DFT results

r²SCAN predicts that orthorhombic BeRb<sub>2</sub>H<sub>4</sub> (001) in Pnma has an ionization energy of 4.47 eV.
r2SCAN+U gives trigonal Fe<sub>14</sub>Ca<sub>4</sub>O<sub>25</sub> (01-12) in P321 an ionization energy of 4.58 eV.
r²SCAN predicts that trigonal Al<sub>2</sub>TeO<sub>6</sub> (11-20) in P-31m has an ionization energy of 8.00 eV.
r²SCAN predicts that the (100) face of orthorhombic neodymium aluminate (NdAlO<sub>3</sub>) in Cmcm (remark: 4f levels left out) has an ionization energy of 5.89 eV.
r2SCAN+U gives monoclinic VGaF<sub>5</sub> (10-1) in C2/c an ionization energy of 4.69 eV.
r2SCAN+rVV10 predicts that hexagonal SnAgLa<sub>3</sub>S<sub>7</sub> (10-10) in P6<sub>3</sub> has an ionization energy of 5.83 eV.
r2SCAN+rVV10 predicts that trigonal Mg<sub>2</sub>BiTe<sub>2</sub> (0001) in P-3m1 has an ionization energy of 4.06 eV.
r2SCAN+U predicts that the (210) surface plane of orthorhombic K1 Mn1 O4 in Pnma, orthorhombic (non-spin-polarized) has an ionization energy of 7.92 eV.
r²SCAN predicts that the (100) surface of stishovite (SiO2) in P42/mnm has an ionization energy of 8.93 eV. Measurements on SiO2 (amorphous) find an ionisation energy of 9.4 eV.
r²SCAN predicts that the (10-1) surface of NaSr3Hf2Ta3N10 in C2 has an ionization energy of 3.37 eV.
r²SCAN predicts that double perovskite NbGaCa<sub>2</sub>O<sub>6</sub> (010) has an ionization energy of 7.08 eV.
r²SCAN predicts that the (110) surface of La3In5O12 in Ia-3d has an ionization energy of 5.80 eV.